crystal, case, functional, remark, result
Al(CH3)3 on a clean IrO2(110) slab, "adsorbed without dissociation, 0.83/nm²", r2SCAN+rVV10, "this method missed its lab check; the thin slab distorts; counts from the monomer, though the vapour can be largely dimers; at best metastable, as a reacted form is lower in r2SCAN+rVV10", "adsorption energy, negative when adsorption is favourable -2.26 eV"
non-crystalline Si2N2O, "reaction Si-O + NH3 → Si-NH2 + H-O of one molecule with one Si-O bond, one site picked for a low-lying TS, d(Si–O) = 1.63 Å, ∠Si–O–Si = 120°, attacked Si bound to 3 O + 1 N, leaving O to 2 Si", rev-vdW-DF2 on r2SCAN+rVV10 geometries, the same calculation in r2SCAN+rVV10 missed its lab check on reaction energies; a learned potential made the glass; the attacked bond doesn't fully break, overall reaction energy from the free gas molecule and guest-free glass to the product (negative if downhill) -0.24 eV
amorphous indium gallium zinc oxide with an atomic ratio of In:Ga:Zn = 10:1:1, "O atom (neighbours In at 2.04 Å (which has 5 O), In at 2.07 Å (6 O), In at 2.14 Å (6 O), In at 2.45 Å (7 O)), 1 eV broadening applied, energies calibrated with the experimental ZnO peak, for defect-free quenched realization 4 after reorganising to a lower-energy structure", LAK with a full core hole on r2SCAN geometries, not checked against measurements; a learned potential made the glass, maximum cross-section σ_max of the 1st of 3 O K-edge absorption peaks 1.00 Mb; absolute height of the 2nd of 3 peaks in the oxygen K-edge absorption spectrum 0.86 Mb; oxygen K-edge X-ray absorption cross section at peak 3 of 3 0.35 Mb
gas-phase dissociation Se(NMe2) → Se + NMe2, -, ωB97M-V//ωB97X-D3(BJ), not checked against measurements, bond dissociation energy (BDE) at 0 K 2.45 eV